Computed values

| Formula | Space group | Case | Theory | Remark | Result |
|---|---|---|---|---|---|
| wurtzite GaN | P63mc | Fe on Ga's site, charge -1, spin 2, about Cs symmetry, nucleus: Ga with 4 N at 1.90 to 1.97 Å, 3.18 Å from the atom with the most spin | DD-PBE0 on HSE06 geometries | - | CQ(⁶⁹Ga) -12.6 MHz; integrated spin magnetization in the atom's Voronoi volume 0.006 electrons |
| β-Ga2O3 | C2/m | N on O's site next to a vacancy of Ga, charge -1, spin 1/2, on the Ga site with 4 O at a mean 1.84 Å and the O site with 3 Ga at a mean 1.87 Å, about C1 symmetry, nucleus: Ga with 5 O at 1.92 to 2.01 Å and 1 N at 2.12 Å, part of the defect, 2.12 Å from the atom with the most spin | r2SCAN on HSE06 geometries | this charge is never the stable one | CQ(⁶⁹Ga) -20.7 MHz; integrated spin magnetization in the atom's Voronoi volume -0.004 electrons |
| IGZO (InGaZnO₄) | P2/m | Fᵢ, Ga and Zn ordered in rows, charge 0, spin 1/2, about Cs symmetry, nucleus: Ga with 5 O at 1.94 to 2.11 Å and 1 F at 2.03 Å, 4.26 Å from the atom with the most spin | HSE | - | CQ(⁶⁹Ga) 6.16 MHz; nuclear quadrupole coupling asymmetry η 0.35; integrated spin magnetization in the atom's Voronoi volume 0.000 electrons; d-orbital spin population in the atom's PAW sphere 0.001 electrons |